First-principles data

We ran HISS on Cd$_{In}$ (8-fold site) in monoclinic In$_{3}$Zn$_{8}$La$_{3}$ (C2/m, #12) (on 1 of 6 sublattice sites) and found that its density of states N(E) averaged over approximately E$_{F}$ ± 0.4 eV is 0.392 states/eV per atom.

When a two-dimensional crystal of orthorhombic SnSi$_{4}$C$_{3}$Ge$_{2}$ (Imm2, #44) (layer count 1) is calculated with r2SCAN+rVV10, the E$_{f}$ is 0.26 eV atom⁻¹.

We ran PBEsol on Bi$_{Ge}$ in tetragonal GeSe$_{2}$ (I-42d, #122) (on 1 of 16 sublattice sites) (remark: doubtful: the moment doesn't fit the electron count, so bands are partly filled on this k-mesh) and found that its total spin moment m$_{s}$ of the cell is 0.750 μB and its largest atomic spin magnetic moment is 0.089 μB.

We ran LDA on tetragonal AlGaHf (P4/nmm, #129) and found that its computed band gap is 0.00 eV.

We ran r2SCAN on tetragonal Al$_{3}$CoRhIr (P4mm, #99) and found that its lattice constant a is 2.948 Å and its c-axis length is 8.759 Å.

When the (100) surface of FeCuAl (P4/nmm) (4.4 Å film) is calculated with HSE06, the net spin moment is 1.02 μ_B/atom.

We ran r2SCAN on neutral N$_{i}$ in hexagonal Al$_{2}$Cu$_{3}$Y (P6/mmm, #191) (supercell size: 36 atoms) and found that its density of states N(E) averaged over approximately E$_{F}$ ± 0.4 eV is 0.382 states/eV per atom.

We ran LDA on Ga$_{Cu}$ in L10 CuAu (on 1 of 16 sublattice sites) and found that its density of states N(E) averaged over approximately E$_{F}$ ± 0.4 eV is 0.295 states/eV per atom.

We ran PBEsol on a neutral Te vacancy (next to 2 Nb and 3 Te) in a sheet of NbGeTe4 (36-atom cell) (remark: doubtful: the cells may differ in a second way, such as a distortion that only some of them made, so their differences needn't come from the stated change) and found that its work function φ is 4.21 eV.

When neutral V$_{Fe}$ (14-fold site) in A15 Fe (Pm-3n, #223) (supercell size: 32 atoms) is calculated with PBEsol+DMFT, the largest long-lived d-shell local moment in the paramagnetic state is 2.269 μB and the max. instantaneous d moment is 2.633 μB.

When monoclinic GeO$_{2}$ (C2/m, #12) is calculated with DD-r2SCANH, the computed band gap is 5.31 eV. In experiments on GeO2 (amorphous), the optical gap is 5.63 eV.

When a (10-10)-oriented trigonal Sn$_{2}$SrSe$_{3}$ surface (P-3m1, #164) (11.1 Å thick film) is calculated with HSE06, the computed smallest direct gap is 1.020 eV.

We ran HLE17 on the (100) surface of HgGeSe (Pmn21) (9.7 Å film) and found that its E$_{vac}$ − E$_{CBM}$ is 4.91 eV.

When a sheet of FePd2O6 (P-31m) (3 layers) is calculated with r2SCAN+rVV10, the mean nearest-neighbour distance is 1.962 Å, the out-of-plane distance between the outermost atoms is 10.24 Å and the average interlayer spacing is 4.160 Å.

We ran PBEsol on tetragonal K$_{2}$RbH$_{2}$F (I4/mmm, #139) and found that its bulk elastic modulus is 19 GPa.

We ran r2SCAN+D3(BJ) on monoclinic N$_{2}$S$_{3}$Cl$_{2}$ (P2$_{1}$, #4) and found that its V/N is 21.2 A^3/atom.

When Cl$_{O}$ (1-fold site) in trigonal CaSrS$_{2}$O$_{8}$ (P-3m1, #164) (on 1 of 24 sublattice sites) is calculated with PBE0, the computed highest occupied to lowest unoccupied eigenvalue gap is 3.154 eV, the total spin moment m$_{s}$ of the cell is 1 μB and the largest atomic spin magnetic moment is 0.259 μB.

When Te$_{P}$ in orthorhombic GaSrP (Pnma, #62) (on 1 of 8 sublattice sites) is calculated with r2SCAN+rVV10+SOC (remark: doubtful: it includes the strain energy of another functional's geometry), the energy of substitution is 0.39 eV.

When In$_{Lu}$ in fergusonite TaLuO$_{4}$ (C2/c, #15) (on 1 of 4 sublattice sites) is calculated with HSE06, the computed largest spacing between adjacent energy levels near the Fermi level is 5.071 eV and the computed highest occupied to lowest unoccupied eigenvalue gap is 5.071 eV.

We ran PBEsol on a neutral S vacancy in CaMnOS (Cmc21) (32-atom cell, from the pure elements) (remark: not the ground state) and found that its formation energy E$_{f}$ is 4.02 eV.

When a (001)-oriented orthorhombic Mo$_{2}$WGe$_{6}$ surface (Fmmm, #69) (14.0 Å thick film) is calculated with MS1, the density of states N(E) averaged over approximately E$_{F}$ ± 0.2 eV is 0.582 states/eV per atom.

When a (100)-oriented orthorhombic Ga$_{2}$InN$_{2}$As surface (Imm2, #44) (6.9 Å thick film) is calculated with HSE06 (remark: doubtful), the computed band gap is 0.30 eV.

When tetragonal Pt$_{5}$Cr (P4/mmm, #123) is calculated with PET-OMat-S (machine-learned potential), the V/N is 14.9 A^3/atom.

When rhombohedral Cd$_{3}$Mg$_{2}$Se$_{3}$Te$_{2}$ (R3m, #160) is calculated with PET-MAD-S 1.6 (machine-learned potential), the E$_{f}$ is -0.92 eV atom⁻¹.

When rhombohedral Bi$_{3}$SnLa$_{8}$Te$_{4}$ (R-3m, #166) is calculated with r2SCAN, the lattice constant a is 9.319 Å and the c-axis length is 22.73 Å.

When Ba substituting for Rb in Rb2Cu2ZrS4 (P-1) (1 in 6) is calculated with HSE06, the computed largest spacing between adjacent energy levels near the Fermi level is 0.730 eV and the computed highest occupied to lowest unoccupied eigenvalue gap is 0.000 eV.

We ran r2SCAN on Hf3Ni4Ge2Si2 (Immm) and found that its V/N is 14.2 A^3/atom.

We ran r2SCAN on neutral V$_{Pd}$ in hexagonal AuPdO$_{2}$ (P6$_{3}$/mmc, #194) (supercell size: 32 atoms) and found that its density of states N(E) averaged over approximately E$_{F}$ ± 0.4 eV is 0.441 states/eV per atom.

When Cd$_{Al}$ in A15 AlNb$_{3}$ (Pm-3n, #223) (doped with 6.25% cadmium) is calculated with r2SCAN, the lattice constant a is 5.191 Å, the ⟨d⟩ from the doped site to its 12 NNs is 2.978 Å and the relative change in volume per atom is 0.391 %.

When monoclinic MoTa$_{2}$HfC$_{4}$ (C2/m, #12) is calculated with r2SCAN, the E$_{f}$ is -0.65 eV atom⁻¹.

We ran HSE06 on Cd$_{Pd}$ in monoclinic Au$_{6}$PdTi (C2/m, #12) (on 1 of 4 sublattice sites) and found that its energy of substitution is -0.19 eV.

When neutral V$_{Mg}$ (next to 5 Al, 5 Mg and 2 Sr) in monoclinic Al$_{5}$Mg$_{7}$Sr (Cm, #8) (supercell size: 26 atoms, reference: pure elements) is calculated with PBEsol, the formation energy E$_{f}$ is 0.89 eV.